Computed values

At the r2SCAN meta-GGA level, slip by 1/2[1-10] on the (111) plane in cubic carbon [No. 227] (shuffle-set slip, 2×10²⁰ valence-band holes per cubic centimeter) (remark: not checked against measurements) shows a unstable stacking fault energy (also relaxed sideways) of 8816 mJ/m² and a fraction of the slip at the energy's maximum (also relaxed sideways) of 0.5.
At the PBEsol on r2SCAN geometries level, slip by 1/2[1-10] on the (110) plane in cubic titanium(IV) carbide [No. 225] (biaxially stretched by 2% in the plane) (remark: not checked against measurements) shows a unstable stacking fault energy (relaxed only along the normal) of 2430 mJ/m².
At the LDA on r2SCAN geometries level, slip by 1/6[11-2] on (111) in Pd [Fm-3m] (under 2% compressive biaxial strain in the plane) (remark: not checked against measurements) shows a unstable stacking fault energy (relaxed only along the normal) of 231 mJ/m² and a fault energy after the whole slip (relaxed only along the normal) of 155 mJ/m².
At the HSE06 on r2SCAN geometries level, slip by 1/2[1-10] on (111) in AlAs [F-43m] (in the glide set) (remark: not checked against measurements) shows a unstable stacking fault energy (also relaxed sideways) of 1357 mJ/m².
According to LDA on r2SCAN geometries, slip by [010] on (001) in Ga2O3 [C2/m] (between atomic planes 0.72 Å apart, axes b < c < a) (remark: not checked against measurements) has a unstable stacking fault energy (also relaxed sideways) of 605 mJ/m².
According to LDA on r2SCAN geometries, slip by 1/2[110] on the (001) plane in cubic elemental lead [No. 225] (remark: not checked against measurements) has a unstable stacking fault energy (relaxed only along the normal) of 203 mJ/m².
At the r2SCAN meta-GGA level, slip by 1/6[11-2] on (111) in Si [Fd-3m] (in the glide set, beside an intrinsic fault, as in twinning) (remark: not checked against measurements) shows a unstable stacking fault energy (relaxed only along the normal, relative to the perfect crystal) of 1939 mJ/m², a fraction of the slip at the energy's maximum (relaxed only along the normal) of 0.5, a greatest restoring stress (relaxed only along the normal) of 28.32 GPa and a fault energy after the whole slip (relaxed only along the normal, relative to the perfect crystal) of 42.2 mJ/m².
According to HSE06 on r2SCAN geometries, slip by 1/2[1-10] on the (111) plane in cubic gallium monoarsenide [No. 216] (on the shuffle plane, slip plane stretched equibiaxially by 2%) (remark: not checked against measurements; the cell has little or no gap) has a unstable stacking fault energy (relaxed only along the normal) of 1375 mJ/m².
According to r2SCAN meta-GGA, slip by 1/3[-12-10] on the (10-10) plane in hexagonal osmium [No. 194] (3% tensile strain normal to the plane, including the work done against the constant normal stress) (remark: not checked against measurements) has a unstable stacking fault energy (relaxed only along the normal) of 1133 mJ/m², a fraction of the slip at the energy's maximum (relaxed only along the normal) of 0.38 and a greatest restoring stress (relaxed only along the normal) of 17.99 GPa.
At the RPBE on r2SCAN geometries level, slip by 1/2[1-11] on the (110) plane in cubic ruthenium monoaluminide [No. 221] (biaxially stretched by 2% in the plane) (remark: not checked against measurements) shows a unstable stacking fault energy (relaxed only along the normal) of 964 mJ/m² and a fault energy after the whole slip (relaxed only along the normal) of 709 mJ/m².
At the r2SCAN meta-GGA level, slip by 1/2[1-10] on the (111) plane in cubic indium monoarsenide [No. 216] (cut between bilayers, i.e. shuffle set) (remark: not checked against measurements) shows a unstable stacking fault energy (also relaxed sideways) of 778 mJ/m² and a fraction of the slip at the energy's maximum (also relaxed sideways) of 0.5.
According to r2SCAN meta-GGA, slip by 1/2[1-10] on the (110) plane in cubic indium monophosphide [No. 216] (remark: not checked against measurements) has a unstable stacking fault energy (relaxed only along the normal) of 1258 mJ/m², a fraction of the slip at the energy's maximum (relaxed only along the normal) of 0.5 and a greatest restoring stress (relaxed only along the normal) of 10.18 GPa.
According to HSE06 on r2SCAN geometries, slip by 1/3[2-1-10] on the (0001) plane in hexagonal beryllium monoxide [No. 186] (cut between bilayers, i.e. shuffle set) (remark: not checked against measurements) has a unstable stacking fault energy (also relaxed sideways) of 2741 mJ/m².
At the HSE06 on r2SCAN geometries level, slip by 1/2[1-10] on the (110) plane in cubic calcium difluoride [No. 225] (slip between atomic layers separated by 1.92 Å) (remark: not checked against measurements) shows a unstable stacking fault energy (relaxed only along the normal) of 1320 mJ/m².
At the r2SCAN meta-GGA level, slip by 1/2[110] on (001) in AuAl2 [Fm-3m] (between atomic planes 1.50 Å apart) (remark: not checked against measurements) shows a unstable stacking fault energy (relaxed only along the normal) of 2062 mJ/m², a fraction of the slip at the energy's maximum (relaxed only along the normal) of 0.5 and a greatest restoring stress (relaxed only along the normal) of 14.06 GPa.
According to r2SCAN meta-GGA, [100](001) slip in cubic platinum dialuminide [No. 225] (slip between atomic layers separated by 1.48 Å) (remark: not checked against measurements) has a unstable stacking fault energy (relaxed only along the normal) of 1301 mJ/m², a fraction of the slip at the energy's maximum (relaxed only along the normal) of 0.29 and a greatest restoring stress (relaxed only along the normal) of 13.23 GPa.
According to r2SCAN meta-GGA, slip by 1/2[110] on (001) in BeSe [F-43m] (between atomic planes 1.29 Å apart) (remark: not checked against measurements) has a unstable stacking fault energy (relaxed only along the normal) of 2859 mJ/m², a fraction of the slip at the energy's maximum (relaxed only along the normal) of 0.5 and a greatest restoring stress (relaxed only along the normal) of 25.90 GPa.
At the r2SCAN meta-GGA level, [001](100) slip in cubic iron monoaluminide [No. 221] (remark: not checked against measurements) shows a unstable stacking fault energy (relaxed only along the normal) of 2448 mJ/m², a fraction of the slip at the energy's maximum (relaxed only along the normal) of 0.5 and a greatest restoring stress (relaxed only along the normal) of 28.43 GPa.
At the r2SCAN meta-GGA level, slip by 1/2[1-10] on the (111) plane in cubic zinc telluride [No. 216] (cut between bilayers, i.e. shuffle set) (remark: not checked against measurements) shows a unstable stacking fault energy (also relaxed sideways) of 688 mJ/m² and a fraction of the slip at the energy's maximum (also relaxed sideways) of 0.5.
According to r2SCAN meta-GGA, slip by 1/2[1-10] on (111) in Ni3Si [Pm-3m] (between atomic planes 2.00 Å apart) (remark: not checked against measurements; this method probably overstates the magnetism) has a unstable stacking fault energy (relaxed only along the normal) of 1089 mJ/m², a fraction of the slip at the energy's maximum (relaxed only along the normal) of 0.58, a greatest restoring stress (relaxed only along the normal) of 12.22 GPa and a fault energy after the whole slip (relaxed only along the normal) of 682 mJ/m².
According to HSE06 on r2SCAN geometries, slip by 1/2[1-10] on the (111) plane in cubic zinc monosulfide [No. 216] (on the shuffle plane, slip plane stretched equibiaxially by 2%) (remark: not checked against measurements) has a unstable stacking fault energy (also relaxed sideways) of 871 mJ/m².
At the RPBE on r2SCAN geometries level, slip by 1/2[11-1] on the (112) plane in cubic CuPd [No. 221] (remark: not checked against measurements) shows a unstable stacking fault energy (relaxed only along the normal) of 424 mJ/m² and a fault energy after the whole slip (relaxed only along the normal) of 177 mJ/m².
According to LDA on r2SCAN geometries, slip by 1/2[1-10] on (110) in GaP [F-43m] (remark: not checked against measurements) has a unstable stacking fault energy (also relaxed sideways) of 1785 mJ/m².
According to HSE06 on r2SCAN geometries, slip by 1/3[1-100] on the (0001) plane in hexagonal germanium [No. 194] (glide-set slip) (remark: not checked against measurements; the cell has little or no gap) has a unstable stacking fault energy (relaxed only along the normal) of 1714 mJ/m² and a fault energy after the whole slip (relaxed only along the normal) of -47.9 mJ/m².
At the r2SCAN meta-GGA level, slip by 1/3[2-1-10] on the (0001) plane in hexagonal rhenium [No. 194] (remark: not checked against measurements) shows a unstable stacking fault energy (also relaxed sideways) of 657 mJ/m² and a fraction of the slip at the energy's maximum (also relaxed sideways) of 0.3.
According to PBEsol on r2SCAN geometries, slip by 1/3[1-100] on the (0001) plane in hexagonal gallium mononitride [No. 186] (glide set, free-electron concentration of 2×10²⁰ cm⁻³) (remark: not checked against measurements) has a unstable stacking fault energy (relaxed only along the normal) of 1829 mJ/m² and a fault energy after the whole slip (relaxed only along the normal) of 40.4 mJ/m².
According to RPBE on r2SCAN geometries, slip by 1/2[1-11] on the (110) plane in cubic molybdenum [No. 229] (3% tensile strain normal to the plane, including the work done against the constant normal stress) (remark: not checked against measurements) has a unstable stacking fault energy (relaxed only along the normal) of 1142 mJ/m².
At the HSE06 on r2SCAN geometries level, slip by 1/2[1-10] on the (111) plane in cubic carborundum [No. 216] (shuffle set, n = 2×10²⁰ cm⁻³) (remark: not checked against measurements) shows a unstable stacking fault energy (also relaxed sideways) of 3826 mJ/m².
According to RPBE on r2SCAN geometries, slip by 1/2[1-10] on (110) in TaC [Fm-3m] (under 2% compressive biaxial strain in the plane) (remark: not checked against measurements) has a unstable stacking fault energy (relaxed only along the normal) of 1505 mJ/m².
According to PBEsol on r2SCAN geometries, [0001](11-20) slip in hexagonal AuSn [No. 194] (slip between atomic layers separated by 2.18 Å) (remark: not checked against measurements) has a unstable stacking fault energy (also relaxed sideways) of 486 mJ/m².
According to LDA on r2SCAN geometries, slip by 1/2[11-1] on the (112) plane in cubic elemental tantalum [No. 229] (remark: not checked against measurements) has a unstable stacking fault energy (relaxed only along the normal) of 895 mJ/m².
At the PBEsol on r2SCAN geometries level, slip by 1/2[1-11] on the (110) plane in tetragonal moly disilicide [No. 139] (2.25 Å between the planes across the cut, both in-plane directions elongated by 2%) (remark: not checked against measurements) shows a unstable stacking fault energy (also relaxed sideways) of 1955 mJ/m².